Simulation summary

Q: What does HSE06 give for wurtzite CdSe (P63mc) (remark: without LO-TO splitting)?
A: The highest zone-center phonon frequency is 183 cm-1.